[GGA-PBEsol] ordered Ba0.75Sr0.25 (Cmcm), (001)-oriented surface, film thickness 6.8 Å: theoretical band gap E_g = 0.0 eV
[r2SCAN meta-GGA] KLaS2 (R-3m), (11-20)-oriented surface, film thickness 10.6 Å: electron affinity χ = 1.9 eV
[vdW-DF3-opt2] Ca4Ir (I4_1/amd), (001)-oriented surface, film thickness 8.1 Å: electron work function = 2.9 eV
[PBEsol+DMFT] Ag2CuVTe4 (P-42m): largest screened d-shell local moment in the paramagnetic phase = 0.124 μ_B, maximum equal-time d-shell moment = 1.871 μ_B
[r2SCAN meta-GGA] Co3IrAl2Ga2 (Pmmm): ρ = 9.636 g cm⁻³, mean nearest-neighbour distance = 2.466 Å, lattice constant a = 2.923 Å, unit-cell parameter b = 4.093 Å, unit-cell parameter c = 8.103 Å, average distance from Al to its 8 nearest neighbors = 2.507 Å
[HSE06 hybrid DFT] Ni5Ga2Sb (I4/mmm), (100) surface, 7.5 Å film (remark: doubtful: it includes the strain energy of another functional's geometry): surface energy γ = 1.5 J m⁻²
[B3LYP] Ba3In2WO9 (P-3m1), neutral Ba vacancy (site 2 of 2), 45-atom cell: theoretical largest spacing between adjacent energy levels near the Fermi level = 3.155 eV, theoretical HOMO-LUMO energy gap ΔE_HL = 1.003 eV, total magnetic moment per cell = 2 μ_B, largest single-site spin moment (m_max) = 0.475 μ_B
[r2SCAN+SOC] TiAgAl2 (I-4m2), neutral Ag vacancy, 36-atom cell, from the pure elements: formation enthalpy = 1.5 eV
[HISS] MgLaSc2Pd4 (R-3m), tantalum dopant on a scandium site (Ta_{Sc}), 1 out of 8: density of states within about 0.4 eV of the Fermi energy = 0.522 states/eV per atom
[GGA-PBEsol] Ni3Fe4Cu (Cmmm): E_form = 0.0 eV/atom
[r2SCAN meta-GGA] SrPt2In2 (C2/m): cell volume per atom = 24 Å^3/atom
[r2SCAN meta-GGA] In2SnBr2I2 (P-1), neutral bromine self-interstitial (Br_{i}), relative to the pure elements, supercell of 35 atoms (remark: doubtful: it includes the strain energy of another functional's geometry): formation enthalpy = -0.3 eV
[GGA-PBEsol] ordered Zr0.5Ti0.5MoC2 (C2/m), (010)-oriented surface, film thickness 6.2 Å: electron work function = 3.9 eV
[GGA-PBEsol] U2Ni2Sn (P4/mbm), (100)-oriented surface, film thickness 10.0 Å: net spin moment = 0.4 Bohr magnetons per atom
[DFT-LDA] AgInSeTe (R3m), (11-20)-oriented surface, film thickness 8.9 Å (remark: doubtful: it includes the strain energy of another functional's geometry): surface energy γ = 0.3 J m⁻²
[GGA-PBEsol] LaIrSbO (P4/nmm), (100)-oriented surface, film thickness 10.5 Å: density of states within about 0.2 eV of the Fermi energy = 0.298 states/eV per atom
[r2SCAN meta-GGA] SrCaPb2Te4 (P2/m), Al substituting for Pb (site 1 of 2), 1 in 8: substitutional energy = 1.6 eV
[MACE-MPA-0 (machine-learned potential)] Pb4TeSO10 (Cm): highest Γ-point phonon frequency of the simulation cell = 995.7 cm^-1, energy relative to the composition-weighted average of Pb2SO5 and Pb2TeO5 in their C2/m forms = 14.21 meV per atom
[HISS+SOC] LaIrAl2 (R3m), (11-20)-oriented surface, film thickness 6.5 Å: theoretical band gap E_g = 0.0 eV
[r2SCAN meta-GGA] ramsdellite TiO2 (Pnma), Li substituting for Ti, 1 in 8: substitutional energy = 10.0 eV
[r2SCAN+SOC] Zr2PdZn2 (P4/mbm), neutral zirconium on the zinc site (Zr_{Zn}), 30-atom supercell: density of states within about 0.4 eV of the Fermi energy = 0.648 states/eV per atom
[MS1] WMoTe4 (Cmm2) (remark: doubtful: it includes the strain energy of another functional's geometry): E_form = -0.2 eV/atom
[PBE0] Na2YTlBr6 (R3), Co substituting for Tl, 1 in 4: theoretical largest spacing between adjacent energy levels near the Fermi level = 3.507 eV, theoretical HOMO-LUMO energy gap ΔE_HL = 3.507 eV, total magnetic moment per cell = 2 μ_B, largest single-site spin moment (m_max) = 1.924 μ_B
[HSE06+D3(BJ)] VSn2S5Se (Cm), freestanding sheet, number of layers: 2 (remark: doubtful): theoretical band gap E_g = 0.6 eV
[GGA-PBEsol] La3Cu2Zn (P4/mmm): E_form = -0.1 eV/atom
[GGA-PBEsol] Na2HOBr (P2_1/m): E_form = -1.5 eV/atom
[N12] YSc5P6 (C2/m), (010) surface, 16.9 Å film: theoretical band gap E_g = 0.0 eV
[HSE06 hybrid DFT] Al2Te3 (Cc): lattice constant a = 7.305 Å, unit-cell parameter b = 12.86 Å, unit-cell parameter c = 7.265 Å, ρ = 4.484 g cm⁻³, mean nearest-neighbour distance = 2.594 Å, β (conventional cell) = 108.5 degrees [experiment: Al2Te3 (hexagonal, P63mc): density = 4.5 g/cm³]
[r2SCAN meta-GGA] AcZnAsO (P4/nmm), (100)-oriented surface, film thickness 8.3 Å: surface energy γ = 0.9 J m⁻²
[vdW-DF-cx] TiAg4 (I4/m), (100)-oriented surface, film thickness 9.6 Å (remark: doubtful: it includes the strain energy of another functional's geometry): surface energy γ = 2.0 J m⁻²
[PBEsol+DMFT] Cr4Fe5 (I4/mmm): largest screened d-shell local moment in the paramagnetic phase = 1.826 μ_B, maximum equal-time d-shell moment = 2.352 μ_B
[GGA-PBEsol] ordered GaP0.2As0.6Sb0.2 (R3m), (11-20)-oriented surface, film thickness 6.1 Å: surface energy γ = 0.7 J m⁻²